Simulation summary

Compound & Symmetry & System & Theory & Remark & Result \\
\hline
Ga$_{4}$GeSb$_{2}$Te & Cm & - & optB88-vdW & doubtful: it includes the strain energy of another functional's geometry & total energy with respect to the I-42m-ordered phase 23.35 meV atom⁻¹ \\
Ba2SrZn3In9 & Fmm2 & - & r²SCAN+D3(BJ) & - & average DOS within approximately ±0.4 eV of the Fermi level 0.316 states/eV per atom \\
CoAg$_{2}$GeSe$_{4}$ & Pmn2$_{1}$ & spins parallel & HSE06 & - & magnetic moment per atom 0.38 Bohr magnetons per atom \\
Zn$_{2}$Cd$_{4}$S$_{3}$Se$_{3}$ & C2/m & - & SevenNet-l3i5 (machine-learned potential) & - & mean atomic volume 21.3 Å³ per atom \\